Task: estimate the r2SCAN+D3(BJ) result for CdCl2Cs2F2 in P4/mmm.
Answer: electron effective mass m* 0.48 m0

Q: What does DFT (r2SCAN) give for Sr2InVO6 in Fm-3m?
A: The electron effective mass m* is 2.30 m0.

Q: What does DFT-PBEsol give for Ag2H8ScY in I-4?
A: The electron effective mass m* is 0.44 m0.

Task: estimate the DFT-PBEsol result for an ultrathin sheet of BiSbTe3.
Answer: electron effective mass m* 0.09 m0

Task: estimate the TPSS result for AgCl6Cs2Sb double perovskite (applied [110]–[001] shear of +1.8%) (remark: doubtful).
Answer: electron effective mass m* 0.36 m0

Task: estimate the DFT-PBE result for ordered GaAs0.75P0.25 in P-43m.
Answer: electron effective mass m* 0.03 m0
When GaAs0.75P0.25 (alloy, F-43m) is measured, the electron mass is 0.15 m_e (5.7e+18 carriers per cm³, 300 K, n-type, reflectivity and Faraday rotation).

Task: estimate the DFT (LDA) result for MoSeTe in P-6m2 (remark: doubtful).
Answer: electron effective mass m* 0.46 m0

Q: What does PW91 give for Cu2O2Pb in C2/c (applied [001]–[010] shear of +3.38%)?
A: The electron effective mass m* is 0.42 m0.

Q: What does PBE+D3(BJ) give for Mg2O3Zn in P-3m1 (+3% biaxial strain parallel to (0001), zero out-of-plane strain)?
A: The electron effective mass m* is 0.28 m0.

Q: What does DFT-PBEsol give for KNbO3 in P4mm ([110] axis strained by -2.25%, remaining dimensions unchanged)?
A: The electron effective mass m* is 0.39 m0.

Q: What does DFT (LDA) give for Ga4TeSe2S in P3m1?
A: The electron effective mass m* is 0.09 m0.

Task: estimate the DFT-PBEsol result for GaN6Sc4Y in Cm (ε_biax = -0.5% in the (100) plane).
Answer: electron effective mass m* 0.22 m0

Q: What does DFT (LDA) give for Hf2O8SiTi in I-4m2 (ε_biax = -1% in the (001) plane)?
A: The electron effective mass m* is 1.62 m0.

Q: What does rVV10 give for GeS4Sb2 in R3m (remark: doubtful: the gap is so narrow that the bands may be inverted)?
A: The electron effective mass m* is 3.15 m0.

Task: estimate the DFT-PBE result for CaInP2Rb in P-4m2.
Answer: electron effective mass m* 0.21 m0

Task: estimate the DFT-PBE result for Ga2InO6Y in R3.
Answer: electron effective mass m* 0.27 m0